First-principles data

* HfO₂ (Pca2₁) doped with Si at 6.25% of the cation sublattice, (001) film at 0% biaxial strain, one quasi-random Hf30Si2O64 cell, lowest unconstrained path found for polarization reversal in 32 formula units: PBEsol (remark: not checked against measurements; the path passes a structure below both polar states) barrier height for polarization switching 11.1 meV per formula unit
* wurtzite AlN with In on 16.7% of the cation sites, with the dopants confined to every second basal plane, stress-free, Al40In8N48 cell, uniform polarization reversal through the layered hexagonal structure: r2SCAN (remark: not checked against measurements) barrier height for polarization switching 343.5 meV per formula unit, energy of the switched state relative to the initial state, with the dopant sites unchanged 0.1 meV per formula unit, switched charge density along c divided by two (P_s) 131.2 μC/cm²
* HfO₂ in the polar orthorhombic Pca2_1 phase, (011) film at +2% biaxial strain, lowest unconstrained path found for polarization reversal in 32 formula units: HSE06 on r2SCAN+rVV10 geometries (remark: not checked against measurements) barrier height for polarization switching 33.9 meV per formula unit
* polar orthorhombic (Pca21) Hf₀.₅Zr₀.₅O₂ with Ca on 3.12% of the cation sites and compensating vacancies on 1.56% of the O sites, (111) film at +2% biaxial strain, one quasi-random Zr16Hf15CaO63 cell, uniform polarization reversal with oxygen crossing the cation planes, through Pbcm: LDA (remark: not checked against measurements) barrier height for polarization switching 158.1 meV per formula unit, energy of the switched state relative to the initial state, with the dopant sites unchanged -0.6 meV per formula unit, switched charge density along c divided by two (P_s) 68.8 μC/cm²
* AlN (wurtzite), Zn content 4.17% and Ti content 4.17% of cation sites, stress-free, one quasi-random Al44Zn2Ti2N48 cell, lowest unconstrained path found for polarization reversal in 48 formula units: LDA (remark: not checked against measurements) barrier height for polarization switching 88.7 meV per formula unit
* polar orthorhombic (Pca21) Hf₀.₅Zr₀.₅O₂ with Ba on 3.12% of the cation sites and compensating vacancies on 1.56% of the O sites, stress-free, one quasi-random Zr16Hf15BaO63 cell, uniform polarization reversal with the polar and spacer layers swapping roles: LDA (remark: not checked against measurements) barrier height for polarization switching 60.0 meV per formula unit, energy of the switched state relative to the initial state, with the dopant sites unchanged 29.0 meV per formula unit, switched charge density along c divided by two (P_s) 51.5 μC/cm²
* ZrO₂ (polar orthorhombic, No. 29) doped with Al and Nb on 12.5% and 12.5% of the cation sites respectively, stress-free, one quasi-random Zr24Al4Nb4O64 cell, lowest unconstrained path found for polarization reversal in 32 formula units: LDA (remark: not checked against measurements) barrier height for polarization switching 8.1 meV per formula unit
* polar orthorhombic (Pca21) HfO2 with Al on 6.25% of the cation sites, Ce on 3.12% of the cation sites and compensating vacancies on 1.56% of the O sites, stress-free, one quasi-random Hf29Al2CeO63 cell, uniform polarization reversal with oxygen crossing the cation planes, through Pbcm: r2SCAN (remark: not checked against measurements; includes an atom's hop to another site) barrier height for polarization switching 180.2 meV per formula unit, energy of the switched state relative to the initial state, with the dopant sites unchanged 14.3 meV per formula unit, switched charge density along c divided by two (P_s) 77.1 μC/cm²
* AlN (wurtzite), Mg content 16.7% and Ti content 16.7% of cation sites, stress-free, one quasi-random Al32Mg8Ti8N48 cell, uniform polarization reversal through the layered hexagonal structure: r2SCAN (remark: not checked against measurements) barrier height for polarization switching 100.5 meV per formula unit, energy of the switched state relative to the initial state, with the dopant sites unchanged -1.1 meV per formula unit, switched charge density along c divided by two (P_s) 124.5 μC/cm²
* polar orthorhombic (Pca21) Hf₀.₅Zr₀.₅O₂ with Ga on 6.25% of the cation sites and compensating vacancies on 1.56% of the O sites, (111) film at +1% biaxial strain, one quasi-random Hf15Zr15Ga2O63 cell, uniform polarization reversal with the polar and spacer layers swapping roles: PBEsol (remark: not checked against measurements) barrier height for polarization switching 42.0 meV per formula unit, energy of the switched state relative to the initial state, with the dopant sites unchanged 23.9 meV per formula unit, switched charge density along c divided by two (P_s) 43.9 μC/cm²
* polar orthorhombic (Pca21) HfO₂ with Ba on 3.12% of the cation sites and compensating vacancies on 1.56% of the O sites, (111) film at -3% biaxial strain, one quasi-random Hf31BaO63 cell, uniform polarization reversal with oxygen crossing the cation planes, through Pbcm: LDA (remark: not checked against measurements) barrier height for polarization switching 120.6 meV per formula unit, energy of the switched state relative to the initial state, with the dopant sites unchanged -9.6 meV per formula unit, switched charge density along c divided by two (P_s) 61.2 μC/cm²
* polar orthorhombic (Pca21) ZrO2 with Al on 12.5% of the cation sites and F on 6.25% of the anion sites, stress-free, one quasi-random Zr28Al4O60F4 cell, uniform polarization reversal through the tetragonal structure: LDA (remark: not checked against measurements; the polar phase is strongly distorted; a more distorted form of the stress-free polar phase is lower) barrier height for polarization switching 31.1 meV per formula unit, energy of the switched state relative to the initial state, with the dopant sites unchanged 27.8 meV per formula unit, switched charge density along c divided by two (P_s) 35.7 μC/cm²
* polar orthorhombic (Pca21) Hf0.5Zr0.5O2 with Sc on 6.25% of the cation sites and compensating vacancies on 1.56% of the O sites, (111) film at -2% biaxial strain, one quasi-random Hf15Zr15Sc2O63 cell, lowest unconstrained path found for polarization reversal in 32 formula units: LDA (remark: not checked against measurements) barrier height for polarization switching 24.9 meV per formula unit
* nonstoichiometric wurtzite-type ZnO in which 2.08% of the oxygen positions are left empty and uncompensated, stress-free, Zn48O47 cell, lowest unconstrained path found for polarization reversal in 48 formula units: LDA (remark: not checked against measurements) barrier height for polarization switching 64.1 meV per formula unit
* ZrO₂ (Pca2₁) doped with Ce at 18.8% of the cation sublattice, stress-free, one quasi-random Zr26Ce6O64 cell, uniform polarization reversal with the polar and spacer layers swapping roles: PBEsol (remark: not checked against measurements) barrier height for polarization switching 11.5 meV per formula unit, energy of the switched state relative to the initial state, with the dopant sites unchanged 2.3 meV per formula unit, switched charge density along c divided by two (P_s) 43.4 μC/cm²
* Sc,F-codoped polar orthorhombic Hf₀.₅Zr₀.₅O₂ (Pca2₁) with Sc on 6.25% of cation sites and F on 3.12% of anion sites, stress-free, one quasi-random Hf15Zr15Sc2O62F2 cell, uniform polarization reversal through the tetragonal structure: r2SCAN (remark: not checked against measurements) barrier height for polarization switching 70.6 meV per formula unit, energy of the switched state relative to the initial state, with the dopant sites unchanged 8.6 meV per formula unit, switched charge density along c divided by two (P_s) 49.5 μC/cm²